| crystal | space group | case | method | remark | result | measured |
|---|---|---|---|---|---|---|
| ferroelectric LiNbO3 | R3c | (11-20) surface, 7.7 Å film | HSE06@PBE | - | calculated smallest direct gap 4.779 eV | bulk LiNbO3 (R3c): smallest direct gap 4.3 eV (single crystal, 298 K, direct transition) |
| hexagonal ordered W0.375Mo0.625N | P-6m2 | - | BLYP | - | density of states within about 0.4 eV of the Fermi level 0.402 states/eV per atom | - |
| AlN | - | (10-10) slab, 13.5 Å slab | HSE06@PBE | - | ionization energy 6.6 eV | AlN (P63mc): ionisation energy 9.5 eV (air-exposed epitaxial film, unchanged after sputter and anneal, synchrotron ARUPS) |
| triclinic Li3AgMg2C4O12 | P1 | - | SevenNet-l3i5 (machine-learned potential) | - | energy of formation -1.8 eV/atom | - |
| Cs2NaScI6 | Fm-3m | (110) surface, 12.6 Å film | MACE-MPA-0 (machine-learned potential) | - | surface energy 0.1 J/m2 | - |
| tetragonal MnCoPt3Ni3 | P4mm | iron-on-platinum substitution (next to 4 Co, 4 Ni and 4 Pt), doped with 16.7% iron | DFT (PBE) | - | density of states within about 0.4 eV of the Fermi level 1.037 states/eV per atom; spin polarisation near the Fermi level -40.89 %; net spin moment of the cell 18.82 μB; largest spin moment on one atom 3.518 μB | - |
| L12 Pd3Fe | Pm-3m | (111) slab, 9.0 Å slab | DFT (PBE) | - | surface energy 1.4 J/m2 | - |
| rhombohedral NaCu4Sb2 | R-3m | (11-20) slab, 8.6 Å slab | r2SCAN meta-GGA | doubtful: it includes the strain energy of another functional's geometry | surface energy 0.7 J/m2 | - |